| formula | space group | functional | result |
|---|---|---|---|
| NaAgP2O6 | C2/c | r2SCAN shifted to the HSE06 gap | n(0) 1.65; optical dielectric constant 2.72; real refractive index (589 nm) 1.66; long-wavelength birefringence 0.035; double refraction for 589 nm light 0.038; Vd 66 |
| SrICl | P21/m | r2SCAN+rVV10 shifted to the HSE06 gap | n(0) 1.81; optical dielectric constant 3.27; real refractive index (589 nm) 1.85; long-wavelength birefringence 0.031; double refraction for 589 nm light 0.038; Vd 30 |
| Sr2HgSbP | Cmc21 | r2SCAN shifted to the HSE06 gap + SOC | n(0) 3.46; optical dielectric constant 11.9; real refractive index (589 nm) 3.86; long-wavelength birefringence 0.418; double refraction for 589 nm light 0.463; E_onset (direct absorption, α = 1/μm) 0.63 eV |
| AgZnPS4 | Pna21 | r2SCAN shifted to the HSE06 gap | n(0) 2.40; optical dielectric constant 5.74; real refractive index (589 nm) 2.51; long-wavelength birefringence 0.039; double refraction for 589 nm light 0.049; Vd 17 |
| Cs3CaCd2F9 (cesium calcium cadmium fluoride) | P-3m1 | r2SCAN shifted to the HSE06 gap | n(0) 1.54; optical dielectric constant 2.38; real refractive index (589 nm) 1.55; long-wavelength birefringence 0.000; double refraction for 589 nm light 0.000; Vd 79 |
| KNaOsBr6 (potassium sodium osmium bromide) | P-31c | r2SCAN+rVV10 shifted to the HSE06 gap | n(0) 2.01; optical dielectric constant 4.02; real refractive index (589 nm) 1.92; long-wavelength birefringence 0.051; double refraction for 589 nm light 0.274; E_onset (direct absorption, α = 1/μm) 1.54 eV |
| wurtzite-stannite Cu2HgGeS4 | - | r2SCAN shifted to the HSE06 gap | n(0) 2.85; optical dielectric constant 8.15; real refractive index (589 nm) 3.03; long-wavelength birefringence 0.109; double refraction for 589 nm light 0.129; E_onset (direct absorption, α = 1/μm) 1.23 eV |
| Rb3Pb2Br3Cl4 | Imm2 | r2SCAN+rVV10 shifted to the HSE06 gap | n(0) 1.88; optical dielectric constant 3.54; real refractive index (589 nm) 1.98; long-wavelength birefringence 0.110; double refraction for 589 nm light 0.165; Vd 11 |
| CaLaAgTe2Se | Cmcm | r2SCAN+rVV10 shifted to the HSE06 gap | n(0) 2.88; optical dielectric constant 8.28; real refractive index (589 nm) 3.41; long-wavelength birefringence 0.136; double refraction for 589 nm light 0.348; E_onset (direct absorption, α = 1/μm) 1.98 eV |
| Rb2PdI2Br4 | I4/mmm | r2SCAN+rVV10 shifted to the HSE06 gap | n(0) 2.98; optical dielectric constant 8.90; long-wavelength birefringence 1.729; double refraction for 589 nm light 1.088; E_onset (direct absorption, α = 1/μm) 1.48 eV; calculated energy difference ΔE (absorption onset minus band gap) 0.42 eV |
| LuAgSe2 | P212121 | r2SCAN shifted to the HSE06 gap | n(0) 2.72; optical dielectric constant 7.39; real refractive index (589 nm) 2.98; long-wavelength birefringence 0.096; double refraction for 589 nm light 0.107; E_onset (direct absorption, α = 1/μm) 2.71 eV |
| Ag2WS4 (silver tungsten sulfide) | I-42m | r2SCAN+rVV10 shifted to the HSE06 gap | n(0) 2.60; optical dielectric constant 6.76; real refractive index (589 nm) 2.95; long-wavelength birefringence 0.085; double refraction for 589 nm light 0.016; E_onset (direct absorption, α = 1/μm) 2.50 eV |